{"formula": "Si dangling bond back-bonded to two Si and one O near the Al₂O₃/Si(001) interface", "case": "0.6 Å into the Si from interface 1, the upper (001) face of Si against Al2O3, total charge 0, reaction: among the atoms of Si-H + HCl, a step that breaks Si-H and O-H and forms Si-Cl, Al-O and H-H", "xc": "r2SCAN meta-GGA", "remark": "one path at one site in one model; the products have a lower arrangement; not checked against measurements", "energy of the final state relative to the neutral passivated site alone and HCl in the gas [eV]": 0.47}
{"formula": "As dangling bond (backed by one Al, one Ga and one In) near the interface of Al2O3 on As-terminated In0.5Ga0.5As(001)", "case": "1.0 Å into the In0.5Ga0.5As from interface 2, the lower As-terminated (001) face of In0.5Ga0.5As against Al2O3, total charge 0, reaction: As-H + HCl → As-Cl + H2", "xc": "RPBE", "remark": "one path at one site in one model; an end point may not be fully relaxed; the path dips below its end; not checked against measurements", "energy of the final state relative to the neutral passivated site alone and HCl in the gas [eV]": 1.46}